[rev-vdW-DF2] Ru(10-11) with adsorbed cyclo-C(CHC)CH(O)CHCCCH: shortest adsorbate-to-substrate C–Ru bond distance = 2.02 Å, shortest adsorbate-to-substrate O–Ru bond distance = 1.97 Å, longest C-C bond length in the adsorbate = 1.55 Å, intra-adsorbate C–O bond length = 1.43 Å